Simulation summary

When Mg3Cu2Si (space group P-3m1) is calculated with r2SCAN, the formation energy from the elements is 0.00 eV atom⁻¹.
We ran r2SCAN+rVV10 on SrTeO3 (space group R3c) and found that its density is 5.46 g/cm^3, its formation energy with respect to competing phases is 73 meV per atom and its cohesive energy per atom is 4.69 eV atom⁻¹. In the lab, SrTeO3 (phase not stated) shows a density of 4.82 g/cm³.
We ran r2SCAN on HfNi4Au (space group F-43m) and found that its computed electronic band gap is 0.00 eV.
We ran PBE on K2CuNbSe4 (space group Fddd) and found that its magnetization M is 0.00 μB per atom.
We ran HSE06 on Bi2O2S (space group I4/mmm) and found that its computed E_g (direct) is 2.36 eV.
When ThMnAl2 (space group Cmcm) is calculated with r2SCAN, the density is 6.64 g/cm^3, the formation energy with respect to competing phases is 46 meV per atom, the cohesive energy per atom is 4.45 eV atom⁻¹ and the DOS at the Fermi level is 0.27 per eV per atom.
We ran the learned potential PET-MAD on Na4SnO4 (space group I-4) and found that its energy above the crystal of the lowest-lying other structure found after optimizing both solely with an ML potential is -72 meV per atom.
When TlFe2Se2 (space group C2/m) is calculated with r2SCAN, the largest atomic magnetic moment is 3.12 μB, the magnetization is 0.00 T and the min(E_non-FM) − E_FM is -78.7 meV per magnetic atom.
When FeGa4N5 (space group Cmc21) is calculated with r2SCAN+rVV10, the density is 5.95 g/cm^3, the formation energy with respect to competing phases is 23 meV per atom and the cohesive energy per atom is 4.69 eV atom⁻¹.
When Tl2AgBS3 (space group R3) is calculated with HSE06, the computed E_g (direct) is 2.73 eV.
When CsPt2HgTl2 (space group Cmmm) is calculated with the learned potential PET-MAD, at its own relaxed structure and not DFT's, the MLIP equilibrium volume V_0 is 27.18 Å³/atom, the formation energy of the structure optimised solely with a machine-learnt potential is -0.172 eV atom⁻¹ and the energy above hull after MLIP-only relaxation is 94 meV per atom.
We ran PBE on NaMgMn2Te4 (space group I-4) and found that its magnetization M is 1.12 μB per atom.